{"compound": "amorphous In-Ga-Zn oxide (In:Ga:Zn = 2:1:1)", "system": "O atom (neighbours Ga at 1.90 Å (which has 4 O), In at 2.11 Å (5 O), In at 2.21 Å (6 O), Zn at 2.25 Å (5 O); 3.72 Å from the defect) at an O vacancy (charge 0; the missing O was bonded to 2 In, 1 Ga and 1 Zn; nearest metals Ga at 2.2 Å, Zn at 2.2 Å, In at 2.3 Å, In at 2.6 Å and In at 3.0 Å)", "method": "LAK ΔSCF on r²SCAN geometries", "remark": "not checked against measurements; a learned potential made the glass; includes a lasting rearrangement of the glass", "core-electron binding energy shift ΔCEBE of O 1s from the O mean in the defect-free film [eV]": 0.68}
{"compound": "amorphous In-Ga-Zn-O (In:Ga:Zn = 3:1:1)", "system": "O atom (neighbours In at 2.09 Å (which has 6 O), In at 2.21 Å (5 O), In at 2.22 Å (6 O), Zn at 2.37 Å (5 O); 2.62 Å from the defect) at an O vacancy with one H 2.2 Å away (charge -1; as H on metal; the missing O was bonded to 2 In and 1 Zn; the metals nearest to the vacant site are In at 1.6 Å, Zn at 1.7 Å, In at 2.4 Å, Ga at 3.3 Å and In at 3.5 Å)", "method": "HSE06 ΔSCF on r²SCAN geometries", "remark": "not checked against measurements; a learned potential made the glass; it may ionize in a larger cell; metals trap two of the electrons, and in HSE06 such forms are almost never as stable as charge +1; without the cell's charged background, about 0.2 eV higher per unit of positive charge", "core-electron binding energy shift ΔCEBE of O 1s from the O mean in the defect-free film [eV]": -0.65}
{"compound": "amorphous In-Ga-Zn-O (In:Ga:Zn = 2:1:3)", "system": "O atom (neighbours Ga at 1.92 Å (which has 5 O), In at 2.06 Å (5 O), In at 2.19 Å (5 O); 2.34 Å from the defect) at interstitial H (charge -1; as H on metal; nearest metals Zn at 1.6 Å, In at 1.9 Å, Zn at 2.4 Å, Zn at 2.5 Å and Ga at 2.9 Å)", "method": "HSE06 ΔSCF on r²SCAN geometries", "remark": "not checked against measurements; a learned potential made the glass; usually not the lowest form at this charge; without the cell's charged background, about 0.2 eV higher per unit of positive charge", "core-electron binding energy shift ΔCEBE of O 1s from the O mean in the defect-free film [eV]": -0.96}
{"compound": "magnesia (MgO)", "space_group": "Fm-3m", "system": "F–F defect pair (F_O–F_O), charge 0, atom: O with 6 Mg at 2.04 to 2.17 Å, 3.4 Å from the defect", "method": "HSE06 ΔSCF on r²SCAN geometries", "remark": "such values missed their lab check", "O 1s core-level shift relative to the perfect crystal [eV]": -0.63}
{"compound": "amorphous oxide of In and Zn in the atomic ratio 2:1", "system": "O atom (neighbours In at 2.10 Å (which has 5 O), In at 2.14 Å (5 O), In at 2.19 Å (5 O), In at 2.21 Å (6 O); 3.18 Å from the defect) at an O vacancy holding one H (charge +1; as H on metal; the missing O was bonded to 2 In and 2 Zn; nearest metals Zn at 1.8 Å, Zn at 2.0 Å, In at 2.1 Å, In at 3.0 Å and In at 3.7 Å)", "method": "LAK ΔSCF on r²SCAN geometries", "remark": "not checked against measurements; a learned potential made the glass; includes a lasting rearrangement of the glass; without the cell's charged background, about 0.2 eV higher per unit of positive charge", "core-electron binding energy shift ΔCEBE of O 1s from the O mean in the defect-free film [eV]": 0.73}
{"compound": "amorphous In-Ga-Zn-O (In:Ga:Zn = 2:3:1)", "system": "O atom (neighbours Ga at 1.86 Å (which has 4 O), Ga at 1.87 Å (4 O), In at 2.20 Å (6 O)), defect-free quenched configuration #6", "method": "LAK ΔSCF on r²SCAN geometries", "remark": "not checked against measurements; a learned potential made the glass", "core-electron binding energy shift ΔCEBE of O 1s from the O mean in the defect-free film [eV]": 0.59}
{"compound": "SiO2/4H-SiC(1-100)", "system": "O atom (bonded to 1 C at 1.44 Å and 1 Si at 1.62 Å with an angle of 122°; 2.6 Å from the defect's centre; 1.0 Å into the amorphous SiO2 from the interface) at a Si dangling bond (backed by three C) (charge 0; spin moment 1 μB; 0.4 Å into the 4H-SiC from the interface) in a stack", "method": "HSE06 ΔSCF", "remark": "atoms' shifts narrowly missed their lab check; one small model of the interface; the mean of any spin-split line", "O 1s binding energy shift relative to the average inside the defect-free amorphous SiO2 [eV]": -0.59}
{"compound": "TiN(001)/a-SiO2/TiN(001) (+1.7 O/nm²)", "system": "O atom (bonded to 1 Si at 1.62 Å and 1 La at 2.20 Å with an angle of 149°; bonded to the added La; 3.7 Å into the amorphous SiO2 from the electrode's outer plane) at La on Si's site (2.9 Å into the amorphous SiO2 from the electrode's outer plane) in a stack", "method": "LAK ΔSCF on r²SCAN geometries", "remark": "atoms' shifts narrowly missed their lab check; one small model of the interface; atoms move off their sites; the shift's zero is unsure by a few tenths of an eV", "E_B(O 1s) − ⟨E_B⟩(O 1s in defect-free amorphous SiO2, 3–5.5 Å from the metal) [eV]": -2.21}
{"compound": "amorphous In-Zn oxide (In:Zn = 1:2)", "system": "O atom (neighbours In at 2.10 Å (which has 5 O), In at 2.16 Å (5 O), In at 2.20 Å (5 O), In at 2.62 Å (6 O); 2.66 Å from the defect) at an O vacancy holding one H (charge +1; as H on metal; the missing O was bonded to 2 In and 2 Zn; nearest metals Zn at 2.0 Å, In at 2.1 Å, Zn at 2.1 Å, In at 2.5 Å and Zn at 2.9 Å)", "method": "HSE06 ΔSCF on r²SCAN geometries", "remark": "not checked against measurements; a learned potential made the glass; without the cell's charged background, about 0.2 eV higher per unit of positive charge", "core-electron binding energy shift ΔCEBE of O 1s from the O mean in the defect-free film [eV]": -0.03}
{"compound": "amorphous oxide of Ga and Zn in the atomic ratio 2:1", "system": "O atom (of a hydroxyl; neighbours Ga at 1.88 Å (which has 5 O), Zn at 2.01 Å (5 O); H at 0.972 Å; 0.97 Å from the defect) at interstitial H (charge -1; as a hydroxyl; nearest metals Ga at 2.4 Å, Zn at 2.5 Å, Zn at 2.7 Å, Ga at 3.2 Å and Ga at 3.2 Å)", "method": "HSE06 ΔSCF on r²SCAN geometries", "remark": "a learned potential made the glass; metals trap two of the electrons; without the cell's charged background, about 0.2 eV higher per unit of positive charge", "core-electron binding energy shift ΔCEBE of O 1s from the O mean in the defect-free film [eV]": 1.23}
{"compound": "amorphous Al2O3 with an amorphous HfO2 overlayer", "system": "O atom (bonded to 3 Hf at 2.03 to 2.12 Å; 2.8 Å from the defect's centre; 5.8 Å into the amorphous HfO2 from the other interface) at interstitial H (charge -1; 4.2 Å into the amorphous HfO2 from the interface) in a stack", "method": "r²SCAN ΔSCF on HSE06 geometries", "remark": "atoms' shifts narrowly missed their lab check; one small model of the interface; includes a wider rearrangement of the stack", "O 1s core-level shift relative to the same atom in the defect-free structure [eV]": -0.12}
{"compound": "amorphous oxide of In and Zn in the atomic ratio 5:1", "system": "O atom (of a hydroxyl; neighbours In at 2.16 Å (which has 6 O), In at 2.25 Å (5 O); H at 0.981 Å; 0.98 Å from the defect) at interstitial H (charge +1; as a hydroxyl; nearest metals In at 2.6 Å, In at 2.6 Å, In at 2.6 Å, In at 2.8 Å and In at 3.4 Å)", "method": "r²SCAN ΔSCF", "remark": "a learned potential made the glass; without the cell's charged background, about 0.2 eV higher per unit of positive charge", "core-electron binding energy shift ΔCEBE of O 1s from the O mean in the defect-free film [eV]": 1.29}
{"compound": "fluorinated monoclinic HfO2(-111), with 18.3 F per nm²", "system": "O atom (bonded to 2 O) of intact adsorbed O3, coverage 0.76 per nm²", "method": "PBEsol ΔSCF on r²SCAN+rVV10 geometries", "remark": "not checked against measurements; the surface is metastable, as it has a lower form; less sure, as electrons probably drifted into a level that the hole pulls down; functionals disagree widely", "ΔBE(O 1s) relative to the O atom bonded to 2 O atoms in O3(g) [eV]": -2.27}
{"compound": "bare Al(111) slab", "system": "O atom (bonded to C, and to Al of the surface; one of 2 alike) of intact adsorbed CO2, surface concentration Γ = 0.91 nm⁻²", "method": "PBEsol ΔSCF on r²SCAN+rVV10 geometries", "remark": "not checked against measurements; at best metastable, as a reacted form is lower", "O 1s binding energy shift relative to O bonded to C in gas-phase CO2 (work function of the adsorbate-free surface added) [eV]": -6.07}
{"compound": "orthorhombic Hf0.5Zr0.5O2(100)/amorphous SiO2 stack", "system": "O atom (bonded to 2 Hf at 2.06 to 2.59 Å and 2 Zr at 2.07 to 2.15 Å; 2.8 Å from the defect's centre; 2.9 Å into the orthorhombic Hf0.5Zr0.5O2 from the interface) at an O vacancy (charge +1; spin moment 1 μB; 4.5 Å into the orthorhombic Hf0.5Zr0.5O2 from the interface) in a stack", "method": "HSE06 ΔSCF", "remark": "atoms' shifts narrowly missed their lab check; one small model of the interface; the alloy is an ordered stand-in; the mean of any spin-split line", "O 1s core-level shift from the average line within undefected orthorhombic-phase Hf0.5Zr0.5O2 [eV]": 0.34}
{"compound": "amorphous In-Ga-Zn-O (In:Ga:Zn = 10:1:1)", "system": "O atom (of a hydroxyl; neighbours In at 2.14 Å (which has 5 O), In at 2.20 Å (6 O); H at 0.977 Å; 0.98 Å from the defect) at interstitial H (charge +1; as a hydroxyl; nearest metals In at 2.6 Å, Ga at 2.7 Å, In at 2.7 Å, In at 3.3 Å and In at 3.4 Å)", "method": "HSE06 ΔSCF on r²SCAN geometries", "remark": "a learned potential made the glass; includes a lasting rearrangement of the glass; without the cell's charged background, about 0.2 eV higher per unit of positive charge", "core-electron binding energy shift ΔCEBE of O 1s from the O mean in the defect-free film [eV]": 1.55}
{"compound": "A-lanthanum(III) oxide", "system": "N–F defect pair (N_O–F_O), charge -2, on the O site with 6 La at 2.73 Å and the O site with 4 La at 2.37 to 2.45 Å, atom: O with 4 La at 2.34 to 2.47 Å, 4.0 Å from the defect", "method": "r²SCAN ΔSCF", "remark": "such values missed their lab check", "ΔE_B(O 1s) relative to the same site in the perfect lattice [eV]": -0.32, "O 1s XPS chemical shift vs. the mean of all oxygen sites in the defect-free crystal [eV]": -0.19, "O 1s initial-state CLS vs. the equivalent site in defect-free bulk [eV]": -0.24, "screening contribution to the O 1s binding-energy shift with respect to the corresponding site in the pristine crystal [eV]": -0.08}
{"compound": "amorphous HfO2 on amorphous In3GaZn2O8", "system": "O atom (bonded to 1 W at 1.78 Å and 1 Ga at 1.90 Å with an angle of 133°; bonded to the added W; 2.4 Å into the amorphous In3GaZn2O8 from the interface) at W on In's site with added H (charge +4; 4.5 Å into the amorphous In3GaZn2O8 from the interface) in a stack", "method": "PBEsol ΔSCF on HSE06 geometries", "remark": "atoms' shifts narrowly missed their lab check; one small model of the interface; includes a wider rearrangement of the stack", "O 1s binding energy shift relative to the average inside the defect-free amorphous In3GaZn2O8 [eV]": 1.44, "O 1s initial-state shift with respect to the average binding energy in the interior of the amorphous In3GaZn2O8 without the defect [eV]": 1.54, "final-state relaxation component of the oxygen 1s photoemission shift from the average line inside the amorphous In3GaZn2O8 before the defect is introduced [eV]": -0.10}
{"compound": "amorphous oxide of In and Ga in the atomic ratio 1:5", "system": "O atom (neighbours Ga at 1.84 Å (which has 4 O), Ga at 1.92 Å (5 O), Ga at 2.01 Å (6 O); 2.8 Å from the defect) at an O vacancy holding one H (charge -1; as H on metal; the missing O was bonded to 3 Ga; nearest metals Ga at 1.9 Å, Ga at 2.1 Å, Ga at 2.2 Å, Ga at 3.2 Å and Ga at 3.3 Å)", "method": "LAK ΔSCF on r²SCAN geometries", "remark": "not checked against measurements; a learned potential made the glass; metals trap two of the electrons, and in HSE06 such forms are almost never as stable as charge +1; without the cell's charged background, about 0.2 eV higher per unit of positive charge", "core-electron binding energy shift ΔCEBE of O 1s from the O mean in the defect-free film [eV]": -0.41}
{"compound": "monoclinic HfO2(001)/amorphous SiO2 stack", "system": "O atom (bonded to 4 Hf at 2.16 to 2.30 Å; 3.1 Å from the defect's centre; 5.2 Å into the monoclinic HfO2 from the interface) at interstitial H (charge +1; 5.6 Å into the monoclinic HfO2 from the interface) in a stack", "method": "PBEsol ΔSCF on HSE06 geometries", "remark": "atoms' shifts narrowly missed their lab check; one small model of the interface", "O 1s core-level shift relative to the same atom in the defect-free structure [eV]": 0.28, "O 1s chemical shift due to initial-state effects, relative to the same atom in the defect-free system [eV]": 0.31, "final-state relaxation contribution to the O 1s BE shift vs. the same atom with no defect [eV]": -0.03}
{"compound": "hydroxylated bixbyite In2O3(111) substrate with 3.4 × 10¹⁴ bridging OH groups/cm²", "system": "O atom (in C9H21O3Ti; bonded to C and Ti) of the adsorbed product of the step O-H* + Ti(OiPr)4 → O-Ti(OiPr)3* + iPrOH, surface concentration Γ = 0.56 nm⁻²", "method": "HSE06 ΔSCF on r²SCAN+rVV10 geometries", "remark": "not checked against measurements; the product may have lower forms", "O 1s BE shift vs. O bound to C and Ti in TTIP vapor [eV]": -0.25}
{"compound": "W(110) slab with a p(2×1) array of O adatoms in threefold-coordinated hollows (½ monolayer)", "system": "O atom (in O2Ru; bonded to Ru, and to 3 W of the surface) of reacted RuO4 (split into O2Ru (on W) and 2 × O (on W)), surface concentration Γ = 0.88 nm⁻²", "method": "PBEsol ΔSCF on r²SCAN+rVV10 geometries", "remark": "not checked against measurements; other products may be lower", "O 1s binding energy shift relative to O bonded to Ru in gas-phase RuO4 (work function of the adsorbate-free surface added) [eV]": -3.33}
{"compound": "amorphous In-Ga-Zn-O (In:Ga:Zn = 3:2:1)", "system": "hydroxyl's O at interstitial H (charge -1; with two electrons trapped on metals)", "method": "HSE06 ΔSCF on r²SCAN geometries", "remark": "a learned potential made the glass; without the cell's charged background, about 0.2 eV higher per unit of positive charge; most sites may ionize in a larger cell; some sites aren't minima in HSE06; some sites include a lasting rearrangement of the glass; most sites are probably less stable than at charge +1", "average O 1s binding energy shift of 32 sites with respect to the O average in the defect-free film [eV]": 1.12, "ΔBE(O 1s) relative to the O mean in the defect-free film (min of 32 sites) [eV]": 0.35, "O 1s core-level binding energy shift relative to the O average in the defect-free film (maximum over 32 sites) [eV]": 2.40, "O 1s core-level binding energy shift relative to the O average in the defect-free film, averaged over the 9 sites bonded to 2 In and 1 Ga [eV]": 1.27, "O 1s core-level binding energy shift relative to the O average in the defect-free film, averaged over the 3 sites bonded to 2 In and 1 Zn [eV]": 1.21, "ΔE_B(O 1s) relative to the O average in the defect-free film (mean of the 3 sites coordinated to 3 In) [eV]": 1.03}
{"compound": "amorphous oxide of In and Ga in the atomic ratio 3:1", "system": "O atom (neighbours In at 2.07 Å (which has 5 O), In at 2.13 Å (6 O), In at 2.14 Å (5 O)), defect-free quenched configuration #8", "method": "HSE06 ΔSCF on r²SCAN geometries", "remark": "not checked against measurements; a learned potential made the glass", "core-electron binding energy shift ΔCEBE of O 1s from the O mean in the defect-free film [eV]": -0.26}
{"compound": "amorphous oxide of Ga and Zn in the atomic ratio 1:2", "system": "O atom (neighbours Zn at 1.85 Å (which has 3 O), Zn at 1.94 Å (4 O), Zn at 1.99 Å (5 O), Zn at 2.48 Å (5 O)), defect-free quenched configuration #4", "method": "LAK ΔSCF on r²SCAN geometries", "remark": "not checked against measurements; a learned potential made the glass", "core-electron binding energy shift ΔCEBE of O 1s from the O mean in the defect-free film [eV]": -0.23}
{"compound": "amorphous InGa3Zn2O8 with an amorphous Al2O3 overlayer", "system": "O atom (bonded to 3 Al at 1.79 to 1.82 Å; 2.6 Å from the defect's centre; 5.3 Å into the amorphous Al2O3 from the other interface) at an O vacancy with added N (charge 0; spin moment 1 μB; 5.2 Å into the amorphous Al2O3 from the interface) in a stack", "method": "r²SCAN ΔSCF on HSE06 geometries", "remark": "atoms' shifts narrowly missed their lab check; one small model of the interface; the mean of any spin-split line; includes a wider rearrangement of the stack", "O 1s core-level shift relative to the same atom in the defect-free structure [eV]": -0.12}
{"compound": "Si4O5N2 on (001) silicon", "system": "O atom (bonded to 3 Si at 1.73 to 1.80 Å; 0.2 Å from the defect's centre; 2.0 Å into the amorphous Si4O5N2 from the interface) at an N vacancy (charge +1; 1.9 Å into the amorphous Si4O5N2 from the interface) in a stack", "method": "r²SCAN ΔSCF on HSE06 geometries", "remark": "atoms' shifts narrowly missed their lab check; one small model of the interface; atoms move off their sites", "O 1s core-level shift relative to the same atom in the defect-free structure [eV]": 1.95}
{"compound": "bare Ta(110) slab", "system": "O atom (bonded to H and C, and to 2 Ta of the surface) of intact adsorbed hexafluoroacetylacetone (enol), surface concentration Γ = 0.81 nm⁻²", "method": "r²SCAN ΔSCF on r²SCAN+rVV10 geometries", "remark": "not checked against measurements", "core-level O 1s binding-energy shift (relative to O bonded to H and C in gaseous Hhfac, after adding the adsorbate-free surface's work function) [eV]": -1.28, "initial-state part of the O 1s shift (relative to O bonded to H and C in gaseous Hhfac, after adding the adsorbate-free surface's work function) [eV]": 1.46, "final-state (screening) part of the O 1s shift (relative to O bonded to H and C in gaseous Hhfac, after adding the adsorbate-free surface's work function) [eV]": -2.74}
{"compound": "SiO2 on the (110) surface of Si0.75Ge0.25 constrained in plane to the silicon lattice", "system": "O atom (bonded to 2 Si at 1.60 Å with an angle of 122°; 4.0 Å from the defect's centre; 2.6 Å into the amorphous SiO2 from the interface) at a Si dangling bond (backed by three Si, a centre of the Pb family) with N in place of the Si (charge 0; 1.2 Å into the Si0.75Ge0.25 from the interface) in a stack", "method": "r²SCAN ΔSCF on HSE06 geometries", "remark": "atoms' shifts narrowly missed their lab check; one small model of the interface", "O 1s binding energy shift relative to the average inside the defect-free amorphous SiO2 [eV]": -0.52}
{"compound": "amorphous Ga-Zn oxide (Ga:Zn = 5:1)", "system": "O atom (of a hydroxyl; neighbours Ga at 1.88 Å (which has 5 O), Ga at 2.09 Å (5 O); H at 0.990 Å; 0.99 Å from the defect) at interstitial H (charge -1; as a hydroxyl; nearest metals Zn at 2.3 Å, Ga at 2.3 Å, Ga at 2.4 Å, Ga at 2.7 Å and Ga at 3.0 Å)", "method": "HSE06 ΔSCF on r²SCAN geometries", "remark": "a learned potential made the glass; metals trap two of the electrons; includes a lasting rearrangement of the glass; without the cell's charged background, about 0.2 eV higher per unit of positive charge", "core-electron binding energy shift ΔCEBE of O 1s from the O mean in the defect-free film [eV]": 1.07}
{"compound": "HfO2/SiO2/(110) Si heterostructure", "system": "O atom (bonded to 4 Hf at 2.11 to 2.35 Å; 2.1 Å from the defect's centre; 1.6 Å into the amorphous HfO2 from the SiO2/HfO2 interface nearest the channel's upper face) at an O vacancy (charge 0; 3.5 Å into the amorphous HfO2 from the SiO2/HfO2 interface nearest the channel's upper face) in a stack", "method": "HSE06 ΔSCF", "remark": "atoms' shifts narrowly missed their lab check; one small model of the interface; includes this model's interface dipole", "O 1s core-level shift (CLS) referenced to the mean binding energy within the a-SiO2 on the channel's upper side in the absence of the defect [eV]": -1.09}
{"compound": "amorphous In-Zn oxide (In:Zn = 1:5)", "system": "O atom (neighbours Zn at 1.94 Å (which has 4 O), Zn at 1.94 Å (4 O), In at 2.06 Å (5 O)), defect-free, quenched sample 6", "method": "LAK ΔSCF on r²SCAN geometries", "remark": "not checked against measurements; a learned potential made the glass", "core-electron binding energy shift ΔCEBE of O 1s from the O mean in the defect-free film [eV]": -0.20}